DFT (r2SCAN) gives cubic AgCa₂As [Fm-3m, cubic] a ρ_calc of 4.548 g/cc, a mean nearest-neighbour distance of 3.147 Å, a lattice parameter a of 7.269 Å and a mean distance d_avg of the 8 nearest atoms from the Ca site of 3.147 Å.
mBEEF gives RuPdNi2Si8 [P4/mmm] (remark: doubtful) a D(E) averaged from about 0.4 eV below to about 0.4 eV above E_F of 0.227 states/eV per atom.
SCAN+rVV10 predicts that hexagonal ZnHf₂N [P6₃/mmc, hexagonal] (at a pressure of 6 GPa) has a V/N of 14.6 Å³ per atom.
DFT (PBEsol) predicts that Ba2Sb2O7 [C2/m] has a formation energy from the elements of -1.94 eV/atom.
HSE12s predicts that 1T-VSe₂ has a largest local magnetic moment (spin contribution) of 1.792 Bohr magnetons.
DFT (r2SCAN) gives orthorhombic AgLaBaS₃ [Cmcm, orthorhombic] (ε_[001] = -1.5%, uniaxial) a total energy per atom referenced to zero strain of 1.411 meV per atom and a longitudinal stress in uniaxial tension (+) or compression (−) of -1.150 GPa.
hybrid DFT (HSE06) gives tetragonal PbZn₂AuCa [I4mm, tetragonal] a D(E) averaged from about 0.2 eV below to about 0.2 eV above E_F of 0.387 states/eV per atom and an elastic stiffness constant C44 of 20.72 GPa.
r2SCAN+D3(BJ)-ATM+SOC gives orthorhombic PtK₂S₂ [Cmc2₁, orthorhombic] a formation energy from the elements of -1.15 eV/atom.